Simulation summary

Q: What does HSE06 give for TaMo in P4/nmm?
A: The near-Fermi-level density of states (DOS, window half-width ≈ 0.4 eV) is 0.599 states/eV per atom.

Q: What does PBEsol give for a neutral In_Ag center in La₂AgIn₃ in P3m1 (36-atom supercell)?
A: The near-Fermi-level density of states (DOS, window half-width ≈ 0.4 eV) is 0.481 states/eV per atom.

Task: estimate the PBEsol result for a Cr_Mn center in TiTaMn₄ in F4̄3m (sublattice concentration 1/16).
Answer: near-Fermi-level density of states (DOS, window half-width ≈ 0.4 eV) 1.349 states/eV per atom, electron spin polarization in an energy window around EF 8.02 %, net spin magnetisation per cell 7.841 μ_B and maximum local spin moment 0.622 μ_B

Task: estimate the HSE06 result for V₁₁Ru in C2/m.
Answer: near-Fermi-level density of states (DOS, window half-width ≈ 0.4 eV) 0.988 states/eV per atom